Sr5Ba24 [Cm] was studied in r2SCAN meta-GGA, where its magnetisation equals 0.036 T and its spin polarisation at Fermi level equals 5 %.